LuMgFe$_4$Si$_4$ [P4/mmm, tetragonal] / r2SCAN meta-GGA / crystal density 6.08 g cm⁻³ / E$_{hull}$ (compound itself excluded from the hull) 57 meV/atom / E$_{coh}$ 4.68 eV atom⁻¹ / density of states at the Fermi level 0.33 per eV per atom
MgF$_2$ [Cmce, orthorhombic] / r2SCAN meta-GGA / crystal density 2.84 g cm⁻³ / E$_{hull}$ (compound itself excluded from the hull) 130 meV/atom / E$_{coh}$ 4.86 eV atom⁻¹; vs lab value: MgF2 (P42/mnm): cohesive energy = 4.91 eV per atom (heats of formation); MgF2 (sellaite, P42/mnm): density = 3.1 g/cm³
Ni$_2$TeS$_2$ [P$\bar{1}$, triclinic] / r2SCAN+rVV10 / crystal density 5.95 g cm⁻³ / E$_{hull}$ (compound itself excluded from the hull) 50 meV/atom / E$_{coh}$ 4.07 eV atom⁻¹ / density of states at the Fermi level 0.44 per eV per atom
LiBeTiF$_7$ [P2$_1$3, cubic] / r2SCAN+U / crystal density 2.27 g cm⁻³ / E$_{hull}$ (compound itself excluded from the hull) 15 meV/atom
Nb$_5$B$_3$ [P2/m, monoclinic] / r2SCAN meta-GGA / crystal density 7.88 g cm⁻³ / E$_{hull}$ (compound itself excluded from the hull) 32 meV/atom / E$_{coh}$ 6.98 eV atom⁻¹ / density of states at the Fermi level 0.40 per eV per atom
Mg3Fe2Ga4Te12 [I-42m] / r2SCAN+rVV10 / crystal density 5.06 g cm⁻³ / E$_{hull}$ (compound itself excluded from the hull) 58 meV/atom / E$_{coh}$ 3.18 eV atom⁻¹
BaSc2Se4 [P2/m] / r2SCAN meta-GGA / crystal density 4.43 g cm⁻³ / E$_{hull}$ (compound itself excluded from the hull) 44 meV/atom / E$_{coh}$ 4.97 eV atom⁻¹
Ba$_9$TiTa$_8$O$_{27}$ [P4/mmm, tetragonal] / r2SCAN meta-GGA / crystal density 8.56 g cm⁻³ / E$_{hull}$ (compound itself excluded from the hull) 28 meV/atom / E$_{coh}$ 6.82 eV atom⁻¹ / density of states at the Fermi level 0.23 per eV per atom
YIn$_2$N$_3$ [Pnnm, orthorhombic] / r2SCAN meta-GGA / crystal density 6.55 g cm⁻³ / E$_{hull}$ (compound itself excluded from the hull) 220 meV/atom / E$_{coh}$ 4.38 eV atom⁻¹
MnCu$_2$ [Pbcm, orthorhombic] / r2SCAN meta-GGA / crystal density 8.11 g cm⁻³ / E$_{hull}$ (compound itself excluded from the hull) 29 meV/atom / E$_{coh}$ 3.70 eV atom⁻¹ / density of states at the Fermi level 0.30 per eV per atom
InAlNbSe$_5$ [Pc, monoclinic] / r2SCAN+rVV10 / crystal density 5.05 g cm⁻³ / E$_{hull}$ (compound itself excluded from the hull) 38 meV/atom / E$_{coh}$ 4.20 eV atom⁻¹
FeCoGe2 [P-3m1] / r2SCAN meta-GGA / crystal density 7.54 g cm⁻³ / E$_{hull}$ (compound itself excluded from the hull) 164 meV/atom / E$_{coh}$ 4.24 eV atom⁻¹ / density of states at the Fermi level 0.56 per eV per atom
Ba$_2$(AsO$_4$)F [Pnnm, orthorhombic] / r2SCAN meta-GGA / crystal density 5.17 g cm⁻³ / E$_{hull}$ (compound itself excluded from the hull) 85 meV/atom / E$_{coh}$ 5.15 eV atom⁻¹
CoAs [Pnma, orthorhombic] / r2SCAN+rVV10 / crystal density 8.50 g cm⁻³ / E$_{coh}$ 4.24 eV atom⁻¹ / density of states at the Fermi level 0.349 per eV per atom; vs lab value: density = 8.22 g/cm³ (orthorhombic, 298 K)
In$_2$VTe$_4$ [P$\bar{3}$m1, trigonal] / r2SCAN+rVV10 / crystal density 5.69 g cm⁻³ / E$_{hull}$ (compound itself excluded from the hull) -5 meV/atom / E$_{coh}$ 3.38 eV atom⁻¹
Y$_2$Zn$_2$O$_5$ [Pca2$_1$, orthorhombic] / r2SCAN meta-GGA / crystal density 5.41 g cm⁻³ / E$_{hull}$ (compound itself excluded from the hull) 77 meV/atom / E$_{coh}$ 5.62 eV atom⁻¹
Cu2InGaS4 [I-4] / r2SCAN meta-GGA / crystal density 4.59 g cm⁻³ / E$_{hull}$ (compound itself excluded from the hull) 4 meV/atom / E$_{coh}$ 3.78 eV atom⁻¹
Ba2Fe3IrAs4 [C222] / DFT (PBEsol) / crystal density 8.01 g cm⁻³ / E$_{hull}$ (compound itself excluded from the hull) -8 meV/atom / density of states at the Fermi level 0.45 per eV per atom
Co$_3$Ni$_4$Pd [R$\bar{3}$m, rhombohedral] / r2SCAN meta-GGA / crystal density 9.55 g cm⁻³ / E$_{hull}$ (compound itself excluded from the hull) 77 meV/atom / E$_{coh}$ 4.56 eV atom⁻¹ / density of states at the Fermi level 0.89 per eV per atom
PtSnIrS$_5$ [P$\bar{1}$, triclinic] / r2SCAN+rVV10 / crystal density 6.65 g cm⁻³ / E$_{coh}$ 4.51 eV atom⁻¹
Ba2CuSb [Fm-3m] / r2SCAN+rVV10 / crystal density 5.59 g cm⁻³ / E$_{hull}$ (compound itself excluded from the hull) 173 meV/atom / E$_{coh}$ 3.52 eV atom⁻¹
NbGe5 [P-1], no spin / r2SCAN meta-GGA / crystal density 6.31 g cm⁻³ / E$_{coh}$ 4.35 eV atom⁻¹ / density of states at the Fermi level 0.10 per eV per atom
Ni$_2$O(SO$_4$)$_2$·9H$_2$O [P1, triclinic] / r2SCAN+rVV10 / crystal density 2.43 g cm⁻³
perovskite YGaO$_3$, no spin / r2SCAN meta-GGA / crystal density 6.25 g cm⁻³ / E$_{coh}$ 6.10 eV atom⁻¹